Calculated properties

When orthorhombic TaNb in #65 is calculated with HSE06, the V/N is 18 Å3/atom.